Simulation summary

- Rh3CuAl2 [P3m1]: DFT-PBEsol K0 195 GPa
- LaNiO₂ (lanthanum nickel oxide) [R3̄m, #166]: MACE-MPA-0 (machine-learned potential) volume 18.9 Å³/atom
- MgAuSb [F-43m]: HSEsol volume 22.0 Å³/atom
- delta-TiH2 [Fm-3m], +2% uniaxial strain along [110], other dimensions held: DFT-PBEsol mean density of states in a window of roughly ±0.2 eV centred on EF 0.556 states/eV per atom, avg. Fermi velocity vF 1.937 10⁵ m/s, strain energy 0.854 meV per atom, uniaxial stress σ (positive in tension) 2.698 GPa
- C₅H₇N₁₁O₆ [P1̄, #2]: HSE06+D3(BJ) calculated minimum direct band gap 3.135 eV
- Au2In3Sb2 [Fmm2], on the lattice of Au2In3Bi2: DFT-PBEsol average nearest-neighbor distance ⟨dNN⟩ 2.992 Å, average distance from the Sb site to its first coordination shell 3.367 Å
- Hf₃TiO₈ (hafnium titanium oxide) [R3̄m, #166]: DFT-PBEsol hole conductivity effective mass (directional harmonic mean) 0.730 mₑ
- indium tellurate (In₂TeO₆) [Cmce, #64], on the lattice of Bi2TeO6: DFT-HSE06 calculated energy gap 0.59 eV
- C49 hafnium digermanide: vdW-DF3-opt2 formation energy -0.52 eV per atom
- Nb-V-Mo compound NbV₈Mo [C2/m, #12]: DFT-PBEsol volume 13.6 Å³/atom
- Po₂As₂Se [R3̄m, #166]: MGGAC calculated minimum direct band gap 0.458 eV
- Ti-W-Al compound TiWAl₆ [C2/m, #12], +1% uniaxial strain along [100], other dimensions held: DFT-PBEsol mean density of states in a window of roughly ±0.2 eV centred on EF 0.241 states/eV per atom, strain energy 1.207 meV per atom, uniaxial stress σ (positive in tension) 2.615 GPa
- Ni₆Pt₂Fe₆CoCr [Cm, #8]: PET-OMat-S (machine-learned potential) frequency of the lowest Γ-point optical mode (negative values denote imaginary frequencies) 99.68 cm^-1
- CrZr₄CN₄ [Imm2, #44]: DFT-PBEsol volume 11.4 Å³/atom
- NaAgI₆ (sodium silver iodide) [P1̄, #2], -0.75% biaxial strain in the (001) plane: DFT-r2SCAN me* 1.11 mₑ
- Hf₂Pd₃Si₄ (hafnium palladium silicide) [P3̄m1, #164], on the lattice of Hf2Ni3Si4: DFT-PBEsol mean density of states in a window of roughly ±0.2 eV centred on EF 0.337 states/eV per atom